Calculated properties

crystal & case & method & remark & result \\
\hline
α-cristobalite SiO2(101) with 4.9 Q3 silanols (single Si-OH) per nm² & reaction O-H* + MnCp2 → O-Mn(C5H5)* + CpH (first ligand exchange), surface supercell of 1.63 nm² & HSE06-D3(BJ)//r²SCAN+rVV10 & not checked against measurements & adsorption energy prior to reaction, negative for binding -0.56 eV; net reaction energy including product desorption, from separated reactants to separated products -0.49 eV; E_rxn at the most stable site found (separated products vs. separated reactants) -0.69 eV; reaction energy from separated reactants to adsorbed products, before desorption -1.12 eV; E_des of the gaseous product 0.63 eV \\
(0001)-oriented β-Si3N4 covered by NH2 and NH species at respective areal densities of 6.0 and 6.0 per nm² & etch step (*N)2GeF2 + HCl(g) → (*N)GeClF2 + *NH (HCl breaking the Ge-N back bond; once the site has reacted with 1 HF; Ge in place of the reacting Si atom; the site also has a dative bond to *NH2), in-plane cell area of 1.50 nm² & r²SCAN+rVV10 & not checked against measurements; a proton is already shared or passed in the adsorbed state & pre-reaction adsorption energy (negative = favorable) -1.17 eV \\
Si(100)-(2×1), with one NH2 and one H on each dimer, and every NH2 on the same side of the row & reaction N-H* + SiH2(NEt2)2 → N-SiH2(NEt2)* + HNEt2 (first ligand exchange), 1.18 nm² cell & rev-vdW-DF2//r²SCAN+rVV10 & not checked against measurements & adsorption energy prior to reaction (negative values indicate binding) -0.67 eV; reaction energy after byproduct desorption, relative to the separated reactants 0.19 eV; ΔE from infinitely separated reactants to infinitely separated products for the best of the sites tested -0.48 eV \\
non-crystalline Si2N2O with functional groups at areal densities of 1.7 nm⁻² (NH2), 3.4 nm⁻² (OH) and 3.4 nm⁻² (NH) & etch step (*N)(*O)2SiF + HCl(g) → (*O)2SiClF···*NH (HCl adding across the Si-N back bond), at the Si that starts bonded to F at 1.59, O at 1.62, O at 1.62 and N at 1.70 Å, 1.18 nm² cell & rev-vdW-DF2//r²SCAN+rVV10 & not checked against measurements; a proton is already shared or passed in the adsorbed state; one patch of a glass that a learned potential made; one site of one small amorphous model; the surface is metastable, as it has a lower form & pre-reaction adsorption energy (negative = favorable) -0.70 eV \\
clean InAs(001) with the β2(2×4) reconstruction & reaction Ga(CH3)3(g) → Ga(CH3)2* + CH3* (dissociative adsorption) at the two atoms of one dimer (bare As and bare As), first-layer dimer, supercell area 2.96 nm² & RPBE//r²SCAN+rVV10 & not checked against measurements & adsorption energy prior to reaction, negative for binding 0.17 eV; E(product) − E(separated reactants) -0.33 eV \\
hydroxylated m-HfO2(-111) with 2.3 terminal and 2.3 bridging OH groups per nm² & reaction O-GaEt2* + H2O → O-GaEt(OH)* + C2H6 (co-reactant's ligand exchange; following O-H* + GaEt3 → O-GaEt2* + C2H6; the grafted Ga is bonded to one O and one OH of the surface), surface supercell of 1.31 nm² & RPBE//r²SCAN+rVV10 & not checked against measurements & adsorption energy prior to reaction, negative for binding -0.66 eV; net reaction energy including product desorption, from separated reactants to separated products -1.85 eV; reaction energy from separated reactants to adsorbed products, before desorption -1.58 eV; E_des of the gaseous product -0.27 eV \\
α-AlF3(01-12) plus one AlF3 unit & ligand transfer F* + Zn(acac)2 → acac* + ZnF(acac), which hands acac to the added Al atom (originally bonded to 5 F), cell area 1.92 nm² & HSE06-D3(BJ)//r²SCAN+rVV10 & not checked against measurements & pre-reaction adsorption energy, negative for a bound state -2.13 eV; reaction energy with the surface in its lowest-energy configuration found, separated reactants to separated products -0.13 eV \\
Ge(111)-H surface & reaction Ga(CH3)3(g) + H* → Ga(CH3)2* + CH4(g) (exchange with a surface group; the two bonds swap partners) at a surface Ge atom, surface supercell of 1.25 nm² & HSE06-D3(BJ)//r²SCAN+rVV10 & not checked against measurements & adsorption energy prior to reaction, negative for binding -0.54 eV; net reaction energy including product desorption, from separated reactants to separated products -1.26 eV; reaction energy from separated reactants to adsorbed products, before desorption -1.43 eV; E_des of the gaseous product 0.17 eV \\
AlN(000-1) under H coverage & reaction NH2(g) + H* → NH3(g) (abstraction by a radical) at a surface N atom, top layer 75% H-covered, surface cell of 1.00 nm² & rev-vdW-DF2//r²SCAN+rVV10 & not checked against measurements & adsorption energy prior to reaction (negative values indicate binding) -0.69 eV; reaction energy after byproduct desorption, relative to the separated reactants -0.24 eV; reaction energy from isolated reactants to adsorbed products (before desorption) -0.66 eV; desorption energy E_des of the gaseous product 0.42 eV \\
bare α-Al2O3(1-102) & etch step CHF3(g) → CHF2 (on 1 Al and 1 O) + F (on 1 Al) (CHF3 breaking its C-F bond), 1.22 nm² cell & RPBE//r²SCAN+rVV10 & not checked against measurements & pre-reaction adsorption energy (negative = favorable) 0.12 eV; energy change on forming the product from the separated reactants -0.96 eV \\
bare GaN(10-10) & reaction Ga(CH3)3(g) → Ga(CH3)2* + CH3* (dissociative adsorption; Ga(CH3)2 goes to the N atom and CH3 to the In atom) at two bonded surface atoms (bare In and bare N), surface supercell of 1.32 nm² & r²SCAN+rVV10 & not checked against measurements & adsorption energy prior to reaction, negative for binding -1.95 eV; E(product) − E(separated reactants) -2.84 eV \\
clean GaSb(110) & reaction PH3(g) → PH2* + H* (dissociative adsorption; PH2 goes to the Ga atom and H to the Sb atom) at two bonded surface atoms (bare Ga and bare Sb), 1.58 nm² cell & RPBE//r²SCAN+rVV10 & not checked against measurements & adsorption energy prior to reaction, negative for binding -0.19 eV; E(product) − E(separated reactants) 0.51 eV; reaction energy at the most stable site found, from separated reactants to product 0.17 eV \\
TiN(111) surface with every next-layer N site occupied by NH & reaction N-H* + AlCl3 → N-AlCl2* + HCl (first ligand exchange), surface supercell of 0.93 nm² & RPBE//r²SCAN+rVV10 & not checked against measurements & adsorption energy prior to reaction, negative for binding -0.80 eV; net reaction energy including product desorption, from separated reactants to separated products -0.14 eV; reaction energy from separated reactants to adsorbed products, before desorption -0.24 eV; E_des of the gaseous product 0.10 eV \\
bare InP (110) surface & reaction As(CH3)3(g) → As(CH3)2* + CH3* (dissociative adsorption; As(CH3)2 goes to the P atom and CH3 to the In atom) at two bonded surface atoms (bare In and bare P), simulation cell of area 1.47 nm² & HSE06-D3(BJ)//r²SCAN+rVV10 & not checked against measurements & adsorption energy prior to reaction (negative values indicate binding) -1.38 eV; E(product) − E(separated reactants) -1.30 eV \\
ZrO2(001) (monoclinic phase, bare surface) & etch step CH2F2(g) → CH2F (on 1 O and 1 Zr) + F (on 2 Zr), with the surface's Zr-O parted (CH2F2 breaking its C-F bond), cell area 1.07 nm² & rev-vdW-DF2//r²SCAN+rVV10 & not checked against measurements; the surface is metastable, as it has a lower form & pre-reaction adsorption energy, negative for a bound state -0.59 eV; energy of the product relative to the separated reactants -3.02 eV \\
(-111) surface of β-ZrF4 & ligand transfer F* + SnCl4 → Cl* + SnFCl3, which hands Cl to a top Zr atom (originally bonded to 6 F), cell area 1.80 nm² & HSE06-D3(BJ)//r²SCAN+rVV10 & not checked against measurements & pre-reaction adsorption energy, negative for a bound state -0.65 eV; reaction energy ΔE = E(separated products) − E(separated reactants) 0.62 eV; reaction energy from the separated reactants to the adsorbed products, before desorption -0.18 eV; desorption energy (E_des) of the gas-phase product 0.80 eV \\
OH-covered wurtzite ZnO(0001) with 5.6 bridging OH groups per nm² & reaction O-In(NMe2)2* + H2O → O-In(NMe2)(OH)* + HNMe2 (co-reactant's ligand exchange; following O-H* + In(NMe2)3 → O-In(NMe2)2* + HNMe2; the grafted In is bonded to one O and one OH of the surface), surface supercell of 1.08 nm² & RPBE//r²SCAN+rVV10 & not checked against measurements; the polar slab has an unscreened field; the reference surface relaxed to a lower form & adsorption energy prior to reaction, negative for binding -0.61 eV; net reaction energy including product desorption, from separated reactants to separated products 0.30 eV; E_rxn at the most stable site found (separated products vs. separated reactants) -0.53 eV; reaction energy from separated reactants to adsorbed products, before desorption -0.43 eV; E_des of the gaseous product 0.74 eV \\
otherwise H-terminated diamond (111) surface & reaction H2O(g) → OH* + H* (dissociative adsorption) at two neighbouring top atoms (bare C and bare C), surface supercell of 0.88 nm² & rev-vdW-DF2//r²SCAN+rVV10 & not checked against measurements; a structure isn't fully relaxed; its electronic state is in doubt & adsorption energy prior to reaction, negative for binding -0.34 eV; E(product) − E(separated reactants) -3.44 eV \\
Ge(001) surface with a 2×1 surface unit cell and H termination & reaction Si3H8(g) + H* → Si2H5* + SiH4(g) (exchange with a surface group; the molecule's Si atom gives one of its own H atoms to the leaving group, and takes the surface's) at a surface Sn atom next to Ge, surface supercell of 2.56 nm² & ωB97M-V//r²SCAN+rVV10 with a CCSD(T) cluster correction & not checked against measurements & adsorption energy prior to reaction, negative for binding -0.61 eV; net reaction energy including product desorption, from separated reactants to separated products -0.64 eV; reaction energy from separated reactants to adsorbed products, before desorption -0.89 eV; E_des of the gaseous product 0.25 eV \\
otherwise adsorbate-free InN(10-10) surface & reaction Ga(C2H5)3(g) + NH2* → NH(Ga(C2H5)2)* + C2H6(g) (exchange with a surface group; the two bonds swap partners) at a surface In atom, H on an adjacent N, 1.61 nm² surface cell & RPBE//r²SCAN+rVV10 & not checked against measurements; the surface rearranged as it relaxed & adsorption energy prior to reaction, negative for binding -0.28 eV \\
hydroxylated anatase TiO2(001) (4.7 terminal OH nm⁻²) & reaction (O)2Ti(NMe2)2* + H2O → (O)2Ti(NMe2)(OH)* + HNMe2 (co-reactant's ligand exchange; following O-H* + Ti(NMe2)4 → O-Ti(NMe2)3* + HNMe2 and then O-H* + O-Ti(NMe2)3* → (O)2Ti(NMe2)2* + HNMe2; the grafted Ti is bonded to two O of the surface), surface supercell of 1.28 nm² & rev-vdW-DF2//r²SCAN+rVV10 & not checked against measurements; other bonds change too; the starting fragment isn't quite the equation's & adsorption energy prior to reaction, negative for binding -0.88 eV \\
hydroxylated β-Ga2O3(010), with 5.8 terminal OH and 5.8 bridging OH per nm² & reaction O-GaEt2* + O3 → O-GaEt(OOOEt)* (oxidant's insertion; following O-H* + GaEt3 → O-GaEt2* + C2H6; the grafted Ga is bonded to one O and one OH of the surface), 1.37 nm² cell & HSE06-D3(BJ)//r²SCAN+rVV10 & not checked against measurements; an electron probably moves on adsorption; its electronic state is in doubt; the surface has already gained unpaired spins & adsorption energy prior to reaction, negative for binding -1.15 eV \\
adsorbate-free zinc-blende ZnS(110) surface & etch step *Zn + *SH + HCl(g) → *Zn-Cl + H2S(g) (HCl turning SH into H2S; once the site has reacted with 1 HCl), cell area 1.22 nm² & HSE06-D3(BJ)//r²SCAN+rVV10 & not checked against measurements & pre-reaction adsorption energy, negative for a bound state -0.68 eV; reaction energy ΔE = E(separated products) − E(separated reactants) 0.41 eV \\
glassy HfF4 & ligand transfer F* + SiBr4 → Br* + SiFBr3, which hands Br to a top Hf atom (originally bonded to 6 F), cell area 1.39 nm² & HSE06-D3(BJ)//r²SCAN+rVV10 & not checked against measurements; one site of one small amorphous model & pre-reaction adsorption energy, negative for a bound state -0.66 eV; reaction energy ΔE = E(separated products) − E(separated reactants) -0.34 eV; reaction energy from the separated reactants to the adsorbed products, before desorption -0.81 eV; desorption energy (E_des) of the gas-phase product 0.47 eV \\